1. trigonal LuInAl2O6 (P-3m1): DFT (r2SCAN) hole mass (harmonic mean over directions) 1.824 m_e
2. TlInSe2O6F2 (Pm): hybrid DFT (HSE06) hole mass (harmonic mean over directions) 1.427 m_e, highest zone-centre vibration of the computed cell 880.1 cm⁻¹
3. Ba3SnTe4 (Pm-3m): DFT (PBEsol) (remark: doubtful) hole mass (harmonic mean over directions) 0.142 m_e
4. tetragonal K2TeBr4I2 (I4/mmm): DFT (r2SCAN) hole mass (harmonic mean over directions) 1.098 m_e, highest zone-centre vibration of the computed cell 188.8 cm⁻¹
5. orthorhombic Pb2ZnSSe2 (Imm2): hybrid DFT (HSE06) (remark: doubtful: the gap is so narrow that the bands may be inverted) hole mass (harmonic mean over directions) 0.221 m_e
6. tetragonal rubidium hexachlorotellurate (Rb2TeCl6) (I4/m): DFT (LDA) (remark: doubtful) hole mass (harmonic mean over directions) 1.468 m_e
7. orthorhombic Na2SiP2 (Ibam): DFT (r2SCAN) hole mass (harmonic mean over directions) 1.177 m_e
8. orthorhombic ordered SrSe0.25Te0.75 (Cmmm): DFT (r2SCAN) hole mass (harmonic mean over directions) 0.405 m_e, shear modulus (Hill average) 23.95 GPa, Young's modulus (Hill average) 59.09 GPa, Poisson's ratio (Hill average) 0.234, longitudinal speed of sound in a polycrystal 3.838 km/s
9. orthorhombic Be2HgZnTe4 (Pmm2): DFT (r2SCAN) (remark: doubtful) hole mass (harmonic mean over directions) 0.278 m_e
10. K2SnZn2Te4 (C2/m): r2SCAN+SOC hole mass (harmonic mean over directions) 0.555 m_e
11. Sn3N4 (R-3m): DFT (r2SCAN) hole mass (harmonic mean over directions) 0.116 m_e
12. trigonal RbSrTlCl6 (P312): r2SCAN+D4 (remark: doubtful) hole mass (harmonic mean over directions) 7.221 m_e
13. tetragonal MgBeSi2As4 (I-4): TASK hole mass (harmonic mean over directions) 0.297 m_e
14. Be4Zn4S5Se3 (P3m1): DFT (r2SCAN) hole mass (harmonic mean over directions) 0.460 m_e
15. rhombohedral Pb2SBr2 (R-3m): DFT (LDA) hole mass (harmonic mean over directions) 0.479 m_e, shear modulus (Hill average) 15.27 GPa, Young's modulus (Hill average) 39.52 GPa, elastic constant C11 59.31 GPa, elastic constant C12 20.16 GPa
16. rhombohedral CsScC2S6 (R-3): mBJ (remark: doubtful) hole mass (harmonic mean over directions) 1.538 m_e
17. monoclinic HgZn3S2Se2 (Pm): DFT (PBEsol) hole mass (harmonic mean over directions) 0.243 m_e, shear modulus (Hill average) 25.51 GPa, Young's modulus (Hill average) 67.83 GPa, Poisson's ratio (Hill average) 0.330, longitudinal speed of sound in a polycrystal 4.165 km/s
18. hexagonal KTlS2 (P-6m2): PBEsol+D3(BJ) (remark: doubtful) hole mass (harmonic mean over directions) 1.156 m_e
19. cubic TiIrP (F-43m): DFT (r2SCAN) hole mass (harmonic mean over directions) 0.471 m_e
20. trigonal Al6N5P (P31m): DFT (r2SCAN) (remark: doubtful) hole mass (harmonic mean over directions) 0.871 m_e
21. trigonal Cd5ZnS4Se2 (P3m1): DFT (r2SCAN) hole mass (harmonic mean over directions) 0.409 m_e
22. monoclinic ScAgSe2 (P2/m): DFT (LDA) hole mass (harmonic mean over directions) 0.258 m_e
23. CaBeSi2As4 (I-4): r2SCAN+rVV10 hole mass (harmonic mean over directions) 0.850 m_e
24. trigonal K3Ta2NbO9 (P-3m1): DFT (PBEsol) (remark: doubtful) hole mass (harmonic mean over directions) 1.454 m_e